Computed values

According to ωB97M-V//r2SCAN+rVV10, the reaction O-Hf(NEtMe)3* + H2O → O-Hf(NEtMe)2(OH)* + HNEtMe (co-reactant's ligand exchange; following O-H* + Hf(NEtMe)4 → O-Hf(NEtMe)3* + HNEtMe; the grafted Hf is bonded to one O and one OH of the surface) on hydroxylated (0001) surface of hexagonal La₂O₃ with 10.0 OH groups per nm² (1.20 nm² cell) (remark: r2SCAN+rVV10 missed its lab check on barriers; the barrier may be largely the molecule's release from another site) has an activation barrier (from the adsorbed state) of 0.31 eV, a transition-state energy (relative to the separated reactants) of -0.44 eV, a reverse barrier (from the adsorbed products) of 0.84 eV and an overall barrier (largest rise from any state to a later one, desorption included) of 0.68 eV. At the r2SCAN+rVV10 level, the reaction O-H* + Hf(MeCp)2Me(OMe) → O-Hf(MeCp)Me(OMe)* + MeCpH (first ligand exchange) on alpha-cristobalite SiO₂ (101) surface, single silanol coverage 4.9 /nm² (1.63 nm² cell) (remark: this method missed its lab check on barriers) shows an activation barrier (from the adsorbed state) of 1.22 eV, a transition-state energy (relative to the separated reactants) of 0.02 eV, a reverse barrier (from the adsorbed products) of 0.83 eV and an overall barrier (largest rise from any state to a later one, desorption included) of 1.22 eV. According to r2SCAN+rVV10, the etch step (*Si)GeH2(OH) + HF(g) → *SiH + GeH2F(OH)(g) (HF breaking the last Ge-Si back bond) on Si(111) with every top Si atom bearing a single H (1.15 nm² cell) (remark: this method missed its lab check on barriers) has an activation barrier (from the adsorbed state) of 1.95 eV, a transition-state energy (relative to the separated reactants) of 1.39 eV and a reverse barrier (from the adsorbed products) of 1.87 eV. According to optB88-vdW//r2SCAN+rVV10, the reaction Mo(C6H6)2 → C12H11Mo* + H* (by C-H scission) at a full inhibitor layer of acetylacetone (enol) (bound by Hacac → C5H7O2* + ½ H2; 2.7 per nm²), less one molecule per cell, on W(110) (clean surface) (1.48 nm² cell) (remark: not checked against measurements; a spectator ligand has slipped on or left its metal; other bonds change too) has an activation barrier (from the adsorbed state) of 0.14 eV. At the ωB97M-V//r2SCAN+rVV10 level, the ligand transfer F* + AlCl(CH3)2 → Cl* + AlF(CH3)2, which hands Cl to a top Hf atom (originally bonded to 5 F and 3 O) on fluorinated monoclinic HfO2(-111), with 18.3 F per nm² (1.31 nm² cell) (remark: r2SCAN+rVV10 missed its lab check on barriers; a lower path may exist; the starting site has a lower form; the surface is metastable, as it has a lower form) shows an activation barrier (from the adsorbed state) of 0.71 eV, a transition-state energy (relative to the separated reactants) of -0.79 eV and a reverse barrier (from the adsorbed products) of 0.30 eV. At the r2SCAN+rVV10 level, the reaction C (second layer) + Si (top layer) → C (top layer) + Si (second layer) (direct exchange between the top two layers; the two bonded atoms swap places directly, with no adatom or vacancy to help) on clean strained-Si (001) surface (2×1, +1.5% in-plane strain) (2.44 nm² cell) (remark: not checked against measurements) shows an activation barrier (from an intermediate) of 1.52 eV, a reverse barrier of 2.08 eV and an overall barrier (largest rise from any state to a later one) of 1.52 eV. At the r2SCAN+rVV10 level, the reaction Mo(cht)(CO)2* + H2 → MoH(CO)2(cht·H)* on amorphous Si3N4 with 4.3 NH2 and 4.3 NH per nm², carrying the product of Mo(cht)(CO)3 → Mo(cht)(CO)2* + CO (1.16 nm² cell) (remark: not checked against measurements; a lower path may exist; its edge-sharing tetrahedra may be unusually reactive; one patch of a glass that a learned potential made; the slab has a lower form) shows an activation barrier (from the adsorbed state) of 1.22 eV and a transition-state energy (relative to the separated reactants) of 1.14 eV. According to HSE06-D3(BJ)//r2SCAN+rVV10, the reaction Cl* + H* → HCl(g) (recombinative desorption) with one atom from each of two neighbouring top atoms that aren't dimerised (GeH-Cl and GeH-H) on otherwise H-covered Si(001)-2×1, with its top three layers of Ge (2.36 nm² cell) (remark: r2SCAN+rVV10 missed its lab check on barriers; a lower path may exist) has an activation barrier of 1.99 eV and a reverse barrier (from the adsorbed products) of 1.67 eV. According to HSE06-D3(BJ)//r2SCAN+rVV10, the etch step (*Ge)SiHF2 + HF(g) → *GeH + SiHF3(g) (HF breaking the last Si-Ge back bond) on H-covered Ge(111) with one adatom bound to each topmost Ge (1.25 nm² cell) (remark: r2SCAN+rVV10 missed its lab check on barriers) has an activation barrier (from the adsorbed state) of 1.48 eV, a transition-state energy (relative to the separated reactants) of 1.25 eV and a reverse barrier (from the adsorbed products) of 2.50 eV. At the rev-vdW-DF2//r2SCAN+rVV10 level, the reaction C6H6N* + H2 → aniline + H* at a full inhibitor layer of aniline (bound by aniline + OH* → C6H6N* + H2O; 4.5 per nm²) on amorphous Al₂O₃ with 7.2×10¹⁴ OH/cm² (1.11 nm² cell) (remark: r2SCAN+rVV10 missed its lab check on layers' densities and losses; one patch of a glass that a learned potential made; the slab has a lower form) shows an activation barrier (from the adsorbed state) of 1.69 eV, a transition-state energy (relative to the separated reactants) of 1.63 eV, a reaction energy (from the separated reactants to the adsorbed products) of 1.00 eV, a reaction energy (from the separated reactants to the separated products) of 1.40 eV and a desorption energy of the gaseous product of 0.41 eV.